rev-vdW-DF2 run on atomic S adsorbate on the CoAl (110) facet terminated by both Al and Co, sulfur coverage of 1.5 nm⁻², most stable position finished: smallest of the three sulfur vibration frequencies in the rigid-lattice approximation = 122 cm^-1, wavenumber ν̃ of the second highest of three localised sulfur vibrations in a static lattice = 220 cm^-1, highest of three vibrational eigenfrequencies with only the S atom free to move = 326 cm^-1